DFT results

C_Si defect near the polar-face SiO2/4H-SiC interface, 0.8 Å into the 4H-SiC from interface 1, the Si face, (0001), of 4H-SiC against SiO2, at a site bonded to 3 C + 1 O by HISS (remark: one site in one model; a metastable level in HSE06; includes a wider rearrangement of the stack; its depth differs with its charge; the same calculation in HSE06 missed its lab check) => position of the +2/+1 charge transition level relative to the valence-band maximum of 4H-SiC 1.06 eV, position of the +1/0 charge transition level relative to the valence-band maximum of 4H-SiC 0.63 eV
an isolated pair of neutral Be and Cd atoms, lowest electronic state found, spin-unrestricted by scalar-relativistic r²SCAN => ⟨S²⟩ value at R = 2.6 Å 0.00
amorphous In-Ga-Zn-O (In:Ga:Zn = 3:1:2), In atom (bonded to 6 O at 2.05 to 2.35 Å), quenched sample no. 6, free of defects by DFT (r2SCAN) (remark: such values missed their lab check, which had only other elements; a learned potential made the glass) => nuclear quadrupole interaction constant C_Q(¹¹⁵In) -290 MHz, EFG asymmetry parameter η 0.19
an isolated pair of neutral Ni and Ag atoms, lowest electronic state found, relative to the separate atoms by scalar-relativistic PBE0 (remark: not checked against measurements) => interatomic potential energy U(r) at r = 0.7 Å 588.0 eV, interatomic potential energy U(r) at r = 0.8 Å 348.1 eV, interatomic potential energy U(r) at r = 0.9 Å 215.8 eV, interatomic potential energy U(r) at r = 1 Å 136.5 eV, interatomic potential energy U(r) at r = 1.1 Å 86.85 eV, interatomic potential energy U(r) at r = 1.2 Å 55.21 eV